| formula | space group | theory | remark | net magnetic moment μ [μB/atom] |
|---|---|---|---|---|
| As₄Be₄K₃ | P6̄m2, #187 | r2SCAN | - | 0.00 |
| Ga₅Ir₄Li₁₀ | R3̄m, #166 | r2SCAN | - | 0.00 |
| BaBiRuO5 | C2/c | r2SCAN | - | 0.00 |
| Ce₂N₂Se | P3̄m1, #164 | r2SCAN | - | 0.00 |
| Rb2Hg2PdBr8 | C2/m | PBE | - | 0.00 |
| CoIr₄Os₂Re | P4/nmm, #129 | r2SCAN | - | 0.00 |
| HLuTe | P6̄m2, #187 | PBE | - | 0.00 |
| KTiS2 | R-3m | r²SCAN+rVV10 | the magnetic order is undecided | 0.00 |
| Ba₄Ge₂KPb | I4/mcm, #140 | r2SCAN | - | 0.12 |
| CrO₆Sr₂W double perovskite | I4/m, #87 | r²SCAN+U | - | 0.00 |
| double perovskite AlO₆SbSr₂ | - | r2SCAN | - | 0.00 |
| grattarolaite (Fe₃O₇P) | - | r²SCAN+U+rVV10 | - | 0.00 |
| CaSiN2 | I-42d | PBE | - | 0.00 |
| HfLiPtTl | F4̄3m, #216 | r²SCAN+rVV10 | - | 0.00 |
| BOs₃Re | P6₃mc, #186 | r2SCAN | - | 0.00 |
| Na₅Pb₄Pd₃ | P6̄2m, #189 | r2SCAN | - | 0.00 |
| Al₉Fe₂Sr | P6/mmm, #191 | r2SCAN | - | 0.00 |
| PdPtSi | P6̄2m, #189 | r2SCAN | - | 0.00 |
| cubic perovskite CsCdF3 | Pm-3m | PBE0 | - | 0.00 |
| ISSm | R3̄m, #166 | rev-vdW-DF2 | 4f moments left out | 0.00 |
| Ag3V2F14 | C2/m | r²SCAN+U | the magnetic order is undecided | 0.05 |
| GeO₆Sr₂Zr | Fm3̄m, #225 | r2SCAN | - | 0.00 |
| O₄PbW | Cmc2₁, #36 | HSE06 | - | 0.00 |
| Cu₂Pb₂Sr | P4/nmm, #129 | r2SCAN | - | 0.00 |
| B₅CSc₃ | P6̄2m, #189 | r2SCAN | - | 0.00 |
| AsMgNa | P4/nmm, #129 | rev-vdW-DF2 | - | 0.00 |
| AsMnPd | P2₁/m, #11 | r2SCAN | - | 0.00 |
| Br₃CdK | R3c, #161 | r2SCAN | - | 0.00 |
| GaLi₂Pt | F4̄3m, #216 | r²SCAN+rVV10 | - | 0.00 |
| F₆FeNaNi | R3, #146 | r²SCAN+U | - | 0.33 |
| CuF₄Rb | P6̄2m, #189 | r2SCAN | - | 0.00 |
| SnSbAs2 | R-3m | r2SCAN | - | 0.00 |